DFT results

Rb2PbBr6 (space group I4/m) by r²SCAN+rVV10 → volume 33.9 Å³/atom
Li7Cr2O6F3 (space group P-1) by r²SCAN+U → volume 8.2 Å³/atom